Simulation summary

hybrid DFT (HSE06) predicts that an O vacancy with added H near the interface of amorphous Al2O3 on amorphous In3GaZn2O8 (0.6 Å into the amorphous In3GaZn2O8 from interface 2) (remark: one site in one model; a lower structure may be missing; not checked against measurements) has a binding energy (positive if bound) relative to interstitial H 5.3 Å into the amorphous In3GaZn2O8, Fermi level at the CBM of amorphous In3GaZn2O8 of -0.85 eV.